{"formula": "4H-carborundum", "case": "Si vacancy next to a substitutional F impurity at the C site, 4H polytype, charge +2, spin 3/2, on the hexagonal site of Si and the quasi-cubic site of C, about Cs symmetry, nucleus: C with 3 Si at 1.84 to 1.85 Å, with the most spin, mean of 3 alike", "xc": "r2SCAN on HSE06 geometries", "remark": "a state with opposed spins is lower; not HSE06's ground state; in a test radical the isotropic part was over 25% off the all-electron value", "isotropic ¹³C hyperfine coupling constant [MHz]": 52.2, "dipolar ¹³C hyperfine coupling constant T (A∥ = a_iso + 2T) [MHz]": 21.7}